Crystal  Case  Functional  DOS within ~0.2 eV of EF [states/eV per atom]  Elastic strain energy [meV atom⁻¹]  2D uniaxial stress σ (positive in tension) [N/m]
BiTaSe4  two-dimensional (2D) nanosheet, uniaxially strained in-plane by -0.5%, normal to a shortest lattice vector  PBEsol  0.311  0.174  -0.291